Calculated properties

Pt2ScZn (space group Pmmn, orthorhombic) by r²SCAN -> interband ε2 (0.5 eV) 33, interband ε2 (0.75 eV) 31, interband ε2 (1 eV) 28, interband ε2 (1.25 eV) 23, interband ε2 (1.5 eV) 26, interband ε2 (2 eV) 17
CuF8InNa2 (space group P-1, triclinic) by r²SCAN -> volume 12.7 Å³ per atom
Br6Ga2Th (space group Pnnm, orthorhombic) by r2SCAN+rVV10 shifted to the HSE06 gap -> onset of direct absorption at 1 per μm 3.99 eV, theoretical onset above band gap 0.44 eV, onset of direct absorption at 10 per μm 4.31 eV, direct absorption at 589 nm 0.00 per μm, efficiency of an ideal solar cell 0.5 μm thick by direct absorption 0.1 %
O5SeSr2 (space group I4mm, tetragonal) by r²SCAN -> electron mass (in the ab plane) 0.57 m_e, electron mass (along c) 0.82 m_e